Task: estimate the PBE result for SrPd2PAs (P4mm).
Answer: formation energy -0.78 eV/atom

Task: estimate the PBE result for Ta2TiCN2 (No. 38).
Answer: formation energy -0.90 eV/atom

Task: estimate the PBE result for GeSi7C8 (No. 156).
Answer: formation energy -0.18 eV/atom

Task: estimate the MACE-MPA-0 (machine-learned potential) result for LaYAl2O6 (No. 44).
Answer: formation energy -3.44 eV/atom

Task: estimate the PBE result for Ge2SiC (No. 25).
Answer: formation energy 0.40 eV/atom

Task: estimate the optB86b-vdW result for W2GeSiO8 (Cmm2).
Answer: formation energy -2.07 eV/atom

Task: estimate the PBEsol result for La2ScHf (No. 25).
Answer: formation energy 0.24 eV/atom

Q: What does r2SCAN give for IrPb (No. 191)?
A: The formation energy is 0.24 eV/atom.

Task: estimate the PBEsol result for Cs5Ag3 (No. 156) (remark: doubtful: it includes the strain energy of another functional's geometry).
Answer: formation energy 0.18 eV/atom

Task: estimate the MACE-MPA-0+D3(BJ) (machine-learned potential) result for CdHg4S5 (No. 119).
Answer: formation energy -0.30 eV/atom

Q: What does LDA give for BaHg2Si2Se7 (No. 7) (remark: doubtful: it includes the strain energy of another functional's geometry)?
A: The formation energy is -0.55 eV/atom.

Task: estimate the rev-vdW-DF2 result for HfZrW2Mo2 (No. 44) (remark: doubtful: it includes the strain energy of another functional's geometry).
Answer: formation energy -0.14 eV/atom

Task: estimate the PBE+D3(BJ) result for GaAl3As3Sb (No. 46).
Answer: formation energy -0.30 eV/atom

Q: What does MACE-MPA-0 (machine-learned potential) give for HfZr2GeS8 (No. 25) (remark: doubtful: it relaxed to a cell whose proportions differ from the given one's by over 8%)?
A: The formation energy is -1.09 eV/atom.

Task: estimate the PBE result for Ti2GeO6 (No. 5).
Answer: formation energy -2.53 eV/atom

Q: What does PBE give for CoNi3Ge2Si2 (No. 6)?
A: The formation energy is -0.35 eV/atom.

Task: estimate the PBEsol result for Ba3SrTaNbSe9 (P3m1).
Answer: formation energy -1.30 eV/atom

Q: What does r2SCAN give for cubic perovskite SrWO3?
A: The formation energy is -2.58 eV/atom.

Experimentally, TiB2 (P6/mmm) has a formation enthalpy of -292.9 kJ/mol (298 K).
Q: What does r2SCAN give for AlB2-type TiB2 (P6/mmm)?
A: The formation energy is -1.12 eV/atom.

Task: estimate the AM05 result for In2Ag3Sn2 (No. 12).
Answer: formation energy 0.03 eV/atom

Q: What does r2SCAN+D3(BJ) give for In3TeSeS (No. 8)?
A: The formation energy is -0.60 eV/atom.

Q: What does SCAN give for Mn2Ag4GaPb (R-3m) (remark: doubtful: it includes the strain energy of another functional's geometry)?
A: The formation energy is 0.10 eV/atom.

Task: estimate the r2SCAN result for Ba2WTeO8 (No. 82).
Answer: formation energy -2.41 eV/atom

Task: estimate the PBE result for Zr3CN2 (No. 12) (C2/m order with 50% unlike pairs).
Answer: formation energy -1.52 eV/atom

Task: estimate the LDA result for FeCoB2 (I-4m2) (remark: doubtful: it includes the strain energy of another functional's geometry).
Answer: formation energy -0.46 eV/atom

Task: estimate the PET-MAD-S 1.6 (machine-learned potential) result for GaBP2 (No. 46).
Answer: formation energy -0.26 eV/atom

Task: estimate the PBEsol result for HfZrC2 (No. 227).
Answer: formation energy -0.98 eV/atom

Q: What does PBE give for IrRhNiAl3 (No. 156) (remark: doubtful: it includes the strain energy of another functional's geometry)?
A: The formation energy is -0.84 eV/atom.

Experiment gives TaAl (phase not stated) a formation enthalpy of -19.2 kcal/mol (298 K).
Task: estimate the PBE result for TaAl (No. 12) (remark: doubtful: it includes the strain energy of another functional's geometry).
Answer: formation energy -0.11 eV/atom

Q: What does PBE give for Li2PbNb2O7 (No. 139)?
A: The formation energy is -2.36 eV/atom.

Q: What does PBE give for TaMoSSe3 (No. 156) (remark: doubtful: it includes the strain energy of another functional's geometry)?
A: The formation energy is -0.77 eV/atom.

Q: What does PBEsol give for IrAgCu4 (No. 6)?
A: The formation energy is 0.11 eV/atom.